First-principles data

r2SCAN+rVV10 with HSE06 band edges gives Fm-3m AgCl(110) on R-3m B6P(01-12) an E_v(film) - E_v(substrate) of -0.147 eV and an E_c(film) - E_c(substrate) of -0.991 eV.
r2SCAN+rVV10 with HSE06 band edges predicts that a RbDyS2(10-14) (R-3m)/SiO2(10-10) (P3221) junction (remark: 4f levels left out) has an E_v(film) - E_v(substrate) of 4.53 eV and an E_c(film) - E_c(substrate) of -0.199 eV.
r2SCAN+rVV10 with HSE06 band edges predicts that a ZnSe(110) (F-43m)/Ba3V2O8(01-12) (R-3m) junction has an E_v(film) - E_v(substrate) of 2.64 eV and an E_c(film) - E_c(substrate) of -0.362 eV.
r2SCAN+rVV10 with HSE06 band edges predicts that a Ge(111) (Fd-3m)/SrGa2Te4(010) (Cccm) junction has an E_v(film) - E_v(substrate) of 0.961 eV and an E_c(film) - E_c(substrate) of 0.785 eV.
r2SCAN+rVV10 with HSE06 band edges gives Fd-3m Ge(110) on F-43m InSb(110) an E_v(film) - E_v(substrate) of 0.409 eV and an E_c(film) - E_c(substrate) of 0.991 eV. Experimentally, the interface of Ge with InSb has a valence band offset of 0 eV (in size) and a conduction band offset of 0.5 eV (in size, (110) face, amorphous Ge overlayer, photoemission).
r2SCAN+rVV10 with HSE06 band edges predicts that a TeO3(01-12) (R-3c)/TlAlF4(001) (P4/mmm) junction has an E_v(film) - E_v(substrate) of -1.01 eV and an E_c(film) - E_c(substrate) of -3.13 eV.
r2SCAN+rVV10 with HSE06 band edges predicts that a Te(10-10) (P3121)/In2Ge2O7(110) (C2/m) junction has an E_v(film) - E_v(substrate) of 3.71 eV and an E_c(film) - E_c(substrate) of 0.245 eV.
r2SCAN+rVV10 with HSE06 band edges gives a Zr3GeO8(101) (I-42m)/ScAlN2(100) (Pmc21) [wurtzite (11-20)] junction, lattice match 2 an E_v(film) - E_v(substrate) of -0.838 eV and an E_c(film) - E_c(substrate) of 0.668 eV.